DFT results

HISS run on HfMnAu6 (C2/m), +3.6% uniaxial strain along [010] finished: magnetization M = 0.6 μB/atom
AM05 run on Hf-Zr-Ru-Rh compound Hf₂Zr₂RuRh₃ (Pm, no. 6), Amm2 ordered phase, 20% dissimilar pairs finished: density of electronic states g(E) within roughly 0.4 eV on either side of the Fermi level = 0.492 states/eV per atom
BLYP+D3 run on C₃H₉ClSi (P2₁/m, no. 11) (remark: doubtful) finished: reciprocal of the direction-averaged inverse hole effective mass = 2.250 m_e
rVV10 run on V₂MoS₂Se₄ (P3m1, no. 156) finished: 589 nm reflectivity = 42.62 %, refractive index at 589 nm = 4.271, extinction coefficient at 589 nm = 1.410, refractive index at 193 nm = 1.121, extinction coefficient at 193 nm = 1.654